Calculated properties

At the CCSD(T)//ωB97X-D3(BJ) level, the gas-phase reaction Nb(CH3)3Cl2 + N2H4 → Nb(NH2NH)(CH3)2Cl2 + CH4 (remark: the same calculation in ωB97M-V missed its lab check on transition metals' reaction enthalpies) shows a H(products) − H(reactants) at 298 K of -166.9 kJ mol⁻¹.